Calculated properties

| formula | method | remark | adsorption energy relative to the free atom (negative = bound) [eV] |
|---|---|---|---|
| isolated W adatom on Pt(100) | PBEsol | the same calculation in r2SCAN+rVV10 missed its lab check on metal adatoms; the adatom is metastable, as it's lower once it enters or rearranges the surface | -8.522 |
| single S atom adsorbed on the pristine β-Si<sub>3</sub>N<sub>4</sub>(0001) surface | rev-vdW-DF2 | not checked against measurements; a lower site may have been missed; the adatom is metastable, as it's lower once it enters or rearranges the surface; the surface is metastable, as it has a lower form | -3.852 |
| single Na adatom, θ-TaN(0001) with full NH coverage in place of the next N | rev-vdW-DF2 | the same calculation in r2SCAN+rVV10 missed its lab check on metal adatoms; an idealized termination | -1.321 |
| isolated Pd adatom on Cu(110) | RPBE | the same calculation in r2SCAN+rVV10 missed its lab check on metal adatoms | -3.181 |
| isolated Re adatom on Hf(0001) | RPBE | the same calculation in r2SCAN+rVV10 missed its lab check on metal adatoms; the slab's magnetism may be an artefact | -5.450 |
| isolated Re adatom on Ir(111) | PBEsol | the same calculation in r2SCAN+rVV10 missed its lab check on metal adatoms | -6.315 |
| isolated Nb adatom on Ta(110) | r²SCAN+rVV10 | this method missed its lab check on metal adatoms; functionals disagree on its spin | -5.845 |
| one Mn atom adsorbed on the Ru(0001) slab with an applied equibiaxial tensile strain of 3% | RPBE | the same calculation in r2SCAN+rVV10 missed its lab check on metal adatoms | -3.129 |